Computed values

When the reaction SiH3OC(CH3)(CHC(CH3)(O))* → SiH2OC(CH3)(CHC(CH3)(O))* + H* on Sc/Si-terminated ScSi(010) (axes c < a < b) is calculated with harmonic transition-state theory on rev-vdW-DF2 (remark: this method missed its lab check on barriers; the program warned about an electronic state; it probably has a faster way to split), the log10 of the backward rate constant in s⁻¹ (300 °C, per site at unit coverages) is 7.8. We ran harmonic transition-state theory on optB88-vdW//rev-vdW-DF2 on the bond scission of adsorbed IrHCl2 that gives IrCl2* and H* on iridium (111) (remark: the same calculation in rev-vdW-DF2 missed its lab check on barriers; a bond is so stretched that an adsorbate may be little more than its pieces) and found that its log10 of the backward rate constant in s⁻¹ (300 °C, per site at unit coverages) is 10.1. We ran harmonic transition-state theory on optB88-vdW//rev-vdW-DF2 on the reaction MoF4* → MoF3* + F* on Si-terminated Mo3Si(110) (remark: the same calculation in rev-vdW-DF2 missed its lab check on barriers) and found that its log10 of the backward rate constant in s⁻¹ (300 °C, per site at unit coverages) is 7.2. We ran harmonic transition-state theory on r²SCAN+rVV10//rev-vdW-DF2 on the reaction MoCl* + H* → Mo* + HCl* on Mo/Si-terminated tetragonal MoSi2(110) (remark: the same calculation in rev-vdW-DF2 missed its lab check on barriers) and found that its log10 of the backward rate constant in s⁻¹ (300 °C, per site at unit coverages) is 10.5. We ran harmonic transition-state theory on rev-vdW-DF2 on the reaction MoO(acac)2(OH)* → MoO2(acac)2* + H* on Mo(110) (acac: acetylacetonate) (remark: this method missed its lab check on barriers; the program warned about an electronic state; a lower minimum than the products' lies just after the saddle) and found that its log10 of the backward rate constant in s⁻¹ (300 °C, per site at unit coverages) is 0.3. When the reaction cyclo[CH2CHCHCHCHCH]* → C6H6* + H* on Si-terminated C49-TiSi2(021) (axes a < c < b) is calculated with harmonic transition-state theory on RPBE//rev-vdW-DF2, the log10 of the backward rate constant in s⁻¹ (300 °C, per site at unit coverages) is 1.6. We ran harmonic transition-state theory on RPBE//rev-vdW-DF2 on CH2NH* → CHNH* + H* on the Si-terminated TaSi2(10-12) surface and found that its log10 of the backward rate constant in s⁻¹ (300 °C, per site at unit coverages) is 7.2 and its log10 of the reaction probability per collision from the gas (300 °C) is -2.1. We ran harmonic transition-state theory on r²SCAN+rVV10//rev-vdW-DF2 on the dissociation of adsorbed Mo(NH)Cl4 into adsorbed Mo(NH)Cl3 and Cl on Mo/N-terminated β-Mo2N(001) (remark: the same calculation in rev-vdW-DF2 missed its lab check on barriers; the program warned about an electronic state) and found that its log10 of the backward rate constant in s⁻¹ (300 °C, per site at unit coverages) is 3.9. We ran harmonic transition-state theory on rev-vdW-DF2 on the reaction NH3* → NH2* + H* on Ru(10-15) precovered with 5.9 C2H5 per nm² (1.35 nm² cell) (remark: this method missed its lab check on clean surfaces' barriers; the layer rearranges into a lower form than its reference; the layer has a lower arrangement that the search missed; the layer rearranges into a higher form than its reference, and a lower one may exist; the search may have missed a lower arrangement of the layer) and found that its log10 of the backward rate constant in s⁻¹ (300 °C, per site at unit coverages) is 1.9. When the reaction NbCl2* → NbCl* + Cl* on Si-terminated NbSi2(10-12) is calculated with harmonic transition-state theory on RPBE//rev-vdW-DF2 (remark: the saddle has no imaginary mode on a rigid slab), the log10 of the backward rate constant in s⁻¹ (300 °C, per site at unit coverages) is 6.5. We ran harmonic transition-state theory on rev-vdW-DF2 on the reaction ring-C6* → chain-C6* on Si-terminated tetragonal WSi2(112) (chain-C6: a chain of bare carbon atoms, ring-C6: a ring of bare carbon atoms) (remark: this method missed its lab check on barriers) and found that its log10 of the backward rate constant in s⁻¹ (300 °C) is -11.9. We ran harmonic transition-state theory on r²SCAN+rVV10//rev-vdW-DF2 on the reaction Sc(cyclo[C(CH2)CHCHCHCH])* → Sc* + cyclo[C(CH2)CHCHCHCH]* on Al/Sc-terminated Al3Sc(111) precovered with 12.1 N per nm² (1.16 nm² cell) (remark: the same calculation in rev-vdW-DF2 missed its lab check on clean surfaces' barriers; the surface itself rearranges; the layer rearranges into a higher form than its reference, and a lower one may exist; the layer rearranges into a lower form than its reference; the layer has a lower arrangement that the search missed; counts from the reactant's rearranged layer; the top may be too high, as its layer is in a higher form than the reactant's; may include a further rebuilding of the surface) and found that its log10 of the backward rate constant in s⁻¹ (300 °C, per site at unit coverages) is -14.4.